DFT results

a (11-1)-oriented Nb5HfC4 surface in C2/m, #12 was studied in r2SCAN meta-GGA, where its surface formation energy equals 2.62 J m-2. a (201)-oriented CuNiNb6 surface in Pm-3, #200 was studied in r2SCAN meta-GGA, where its surface formation energy equals 2.47 J m-2. Sn2VO3(BO3) in P-1 was studied in r2SCAN+rVV10, where its volume equals 12.1 Å3/atom. Within DFT (PBEsol), the (11-22) surface of Nb4Mn6CoSi in P-3m1 (no spin) is found to have a surface formation energy of 3.16 J m-2. Within r2SCAN+rVV10, MoAl2Te4 in P422, #89 is found to have a density ρ of 5.24 g/cm3, a formation energy ΔEcp relative to the most competing phases of 112 meV per atom and a cohesive energy of 3.70 eV/atom. TiGeNbTe4 in R3m, #160 was studied in r2SCAN+rVV10, where its density ρ equals 6.42 g/cm3, its formation energy ΔEcp relative to the most competing phases equals 212 meV per atom, its cohesive energy equals 4.10 eV/atom and its DOS at EF equals 0.47 per eV per atom. Re3WZr2 in P63/mmc, #194 was studied in r2SCAN meta-GGA, where its modulus of rigidity (G) equals 68 GPa and its Young modulus equals 187 GPa. SnMo2SrAs6 in P-1, #2 was studied in r2SCAN meta-GGA, where its density ρ equals 6.48 g/cm3, its formation energy ΔEcp relative to the most competing phases equals 66 meV per atom, its cohesive energy equals 3.75 eV/atom and its DOS at EF equals 0.24 per eV per atom. a (102)-oriented Nb2Ta surface in I4/mmm, #139 was studied in r2SCAN meta-GGA, where its surface formation energy equals 2.46 J m-2. Within r2SCAN meta-GGA, a (11-23)-oriented Fe7Nb4Zr2 surface in R-3m, #166 is found to have a surface formation energy of 2.58 J m-2. Pt3P4 in P1, #1 was studied in r2SCAN+rVV10, where its density ρ equals 10.67 g/cm3, its formation energy ΔEcp relative to the most competing phases equals 75 meV per atom, its cohesive energy equals 5.28 eV/atom and its DOS at EF equals 0.22 per eV per atom. Within a study of an altermagnet's splitting in HSE06 (with r2SCAN+U's k-mesh correction), beta-manganese(IV) oxide (remark: from a coarse k-mesh) is found to have an average altermagnetic splitting ⟨ΔE⟩ from HSE06 of 0.099 eV. The (11-2) surface of Fe7Ge in C2/m was studied in r2SCAN+rVV10, where its surface formation energy equals 2.69 J m-2. Within r2SCAN meta-GGA, IrCo3Mn2 in P3m1, #156 is found to have a heat of formation of -0.08 eV/atom. Ta2NdRbO6 in P1, #1 was studied in r2SCAN meta-GGA, where its heat of formation equals -2.98 eV/atom. Within r2SCAN meta-GGA, GaSi5 in Pmma, #51 is found to have a net magnetic moment μ of 0.00 μ_B/atom.